First-principles data

Task: estimate the r2SCAN result for Mn3VP4 (Pm, #6).
Answer: maximum on-site magnetic moment 2.73 μ_B, saturation magnetic polarisation J_s 0.00 T, absolute DOS spin polarization at E_F 0.00 % and energy advantage of parallel spin alignment over the best alternative arrangement -34 meV per magnetic atom